Q: What does r2SCAN+rVV10 give for a single Cu adatom on TiN(111), with a full layer of NH in the places of the next N (unreacted with the surface) (remark: this method missed its lab check; an idealized termination)?
A: The binding energy against the free atom (positive if bound) is 2.08 eV.

Task: estimate the DFT-PBEsol result for a single Ag adatom on monolayer 1T-HfS2 (unreacted with the surface) (remark: the same calculation in r2SCAN+rVV10 missed its lab check).
Answer: binding energy against the free atom (positive if bound) 1.70 eV

Task: estimate the RPBE result for a single Rh adatom on θ-TaN(0001), with a full layer of NH in the places of the next N (no reaction with the surface) (remark: the same calculation in r2SCAN+rVV10 missed its lab check; an idealized termination).
Answer: binding energy against the free atom (positive if bound) 0.92 eV

Task: estimate the rev-vdW-DF2 result for a single Cu adatom on graphene (unreacted with the surface) (remark: the same calculation in r2SCAN+rVV10 missed its lab check).
Answer: binding energy against the free atom (positive if bound) 0.40 eV

Task: estimate the r2SCAN+rVV10 result for a single Al_ad on Si(111) with all top-layer Si atoms singly H-terminated (no reaction with the surface) (remark: this method missed its lab check).
Answer: binding energy against the free atom (positive if bound) 0.82 eV

Q: What does RPBE give for an individual Zn atom on the (0001) surface of Ru (no reaction with the surface) (remark: the same calculation in r2SCAN+rVV10 missed its lab check)?
A: The binding energy against the free atom (positive if bound) is 1.23 eV.

Task: estimate the DFT-PBEsol result for an individual Ir atom on the (110) surface of W (no reaction with the surface) (remark: the same calculation in r2SCAN+rVV10 missed its lab check).
Answer: binding energy against the free atom (positive if bound) 8.42 eV

Q: What does r2SCAN+rVV10 give for a single Ir adatom on bare WC(0001), ending in W (unreacted with the surface) (remark: this method missed its lab check)?
A: The binding energy against the free atom (positive if bound) is 7.34 eV.

Task: estimate the HSE06+D3(BJ)//r2SCAN+rVV10 result for a single Rh adatom on a free monolayer of MoS2, with one top S in 16 missing (no reaction with the surface) (remark: the same calculation in r2SCAN+rVV10 missed its lab check).
Answer: binding energy against the free atom (positive if bound) 4.64 eV

Q: What does DFT-PBEsol give for a single Rh adatom on β-Si3N4(0001) with 6.0 Si-H and 6.0 NH per nm² (with any surface reaction taken into account) (remark: the same calculation in r2SCAN+rVV10 missed its lab check; it reacts with the surface, and a lower structure may well be missing)?
A: The binding energy against the free atom (positive if bound) is 3.75 eV.

Q: What does r2SCAN+rVV10 give for a single Cu adatom on fluorinated α-Al2O3(0001), with 15.3 bridging F per nm² (unreacted with the surface) (remark: this method missed its lab check)?
A: The binding energy against the free atom (positive if bound) is 0.14 eV.

Task: estimate the rev-vdW-DF2 result for a single Sn adatom on bare GaN(10-10) (unreacted with the surface) (remark: the same calculation in r2SCAN+rVV10 missed its lab check; the program warned about an electronic state).
Answer: binding energy against the free atom (positive if bound) 2.89 eV

Task: estimate the r2SCAN+rVV10 result for an individual Bi atom on the (110) surface of Mo (no reaction with the surface) (remark: this method missed its lab check).
Answer: binding energy against the free atom (positive if bound) 4.39 eV

Q: What does DFT-PBEsol give for an individual Ru atom on the (111) surface of Pt (no reaction with the surface) (remark: the same calculation in r2SCAN+rVV10 missed its lab check)?
A: The binding energy against the free atom (positive if bound) is 5.27 eV.

Task: estimate the HSE06+D3(BJ)//r2SCAN+rVV10 result for a single Ag adatom on bare MgO(100) (unreacted with the surface) (remark: the same calculation in r2SCAN+rVV10 missed its lab check).
Answer: binding energy against the free atom (positive if bound) 0.71 eV

Q: What does r2SCAN+rVV10 give for a single Rh adatom on a MoTe₂ monolayer (no reaction with the surface) (remark: this method missed its lab check)?
A: The binding energy against the free atom (positive if bound) is 3.06 eV.